- Si$_4$Ge$_3$C (P-43m, No. 215): PET-OMAD-S (machine-learned potential) alloy formation enthalpy from the F-43m parent compounds SiC and SiGe 223.2 meV atom⁻¹
- Si$_4$GeC$_3$ (P-43m, No. 215): DFT (r2SCAN) alloy formation enthalpy from the F-43m parent compounds SiC and SiGe 426.4 meV atom⁻¹
- Si2GeC (P-4m2): GFN1-xTB (tight binding) (remark: doubtful: the cell and its end members may not have kept one structure) alloy formation enthalpy from the F-43m parent compounds SiC and SiGe 196.1 meV atom⁻¹